gaseous LaCl3(NHMe2)⁻, doublet, anion of: trichloro(dimethylamine)lanthanum by ωB97X-D3(BJ) => shortest La-Cl distance (center to ligand) 2.688 Å, longest La-Cl distance (center to ligand) 2.757 Å, La-N distance 2.707 Å, smallest Cl-La-Cl angle 107 degrees, largest Cl-La-Cl angle 144 degrees, smallest Cl-La-N angle 70 degrees